Pb3 S2 Se2 Sr1 in R-3m, No. 166, Ba at the Sr position, on 1 of 4 sublattice sites | PBE | substitution energy E_sub: 0.14 eV
HfZrO4 (HZO) in P-4m2, No. 115, Si at the Zr position, on 1 of 4 sublattice sites | PBE | substitution energy E_sub: 2.80 eV
TiSi (titanium monosilicide) in Cmmm, No. 65, Sc at the Ti position, on 1 of 16 sublattice sites | r2SCAN | substitution energy E_sub: 0.30 eV
B2AsSb in R3m, Ge substituting for Sb, 1 in 7 | PBE | substitution energy E_sub: -0.22 eV